Calculated properties

## Ni₃PtCo₄ in No. 160, (112̄0) slab, slab thickness = 5.1 Å
DFT-r2SCAN results
DOS within ~0.2 eV of E_F: 0.850 states/eV per atom
spin polarization ratio near the Fermi energy: -60.47 %
largest single-site spin moment (m_max): 2.117 Bohr magnetons

## Au₂BaGeTe₄ in No. 23, (010) slab, slab thickness = 7.9 Å
DFT-PBEsol results
valence band maximum below the vacuum level: 5.14 eV

## TiS₃ (titanium trisulphide) in No. 11, S-site Cr (Cr(S)) (site 3 of 3), 1 of 24 replaced
rVV10 results
net spin magnetic moment per cell: 4 Bohr magnetons
largest single-site spin moment (m_max): 2.838 Bohr magnetons

## Cs2Ga3 in I4/mmm
DFT-PBEsol results
C44: 16.91 GPa
Poisson's ratio (Voigt–Reuss–Hill average): 0.188
longitudinal sound velocity v_l (polycrystalline): 2.845 km/s
polycrystalline shear wave velocity: 1.764 km/s
elastic Debye temperature θ_D: 185.0 K

## ZrMoZn4 in F-43m, neutral Zn-on-Zr antisite, 24-atom cell, from the pure elements
DFT-HSE06 results
remark: doubtful: it includes the strain energy of another functional's geometry
formation energy E_f: 2.85 eV

## Cu₄W in No. 6, neutral vacancy on the Cu sublattice (V(Cu)) (next to 8 Cu and 2 W), 30 atoms per supercell
DFT-r2SCAN results
DOS within ~0.4 eV of E_F: 0.539 states/eV per atom

## Ir7Al in Fm-3m, neutral Al vacancy, 32-atom cell, Al-rich
PET-OMAD-S (machine-learned potential) results
formation energy E_f: 3.63 eV

## RhAg3Zn4 in P4/mmm, (110) surface, 4.3 Å film
DFT-PBEsol results
WF: 4.51 eV